Simulation summary

Compound	Symmetry	Case	Theory	Remark	Theoretical energy band gap [eV]
FeRh2Al8	Immm	-	r2SCAN	not the ground state	0.0
triclinic GaInZn	P-1	-	HSE06	-	0.0
rhombohedral TlOsO3	R-3	(11-20) surface, film 10.9 angstroms in thickness	PBEsol	doubtful: the gap is so narrow that the bands may be crossed or inverted	0.0
ReCsCl6	-	(11-20)-oriented slab, film thickness ~14 Å, plane indexed on the ordered lattice, F replacing the outermost Cl atoms	HSE06	-	0.9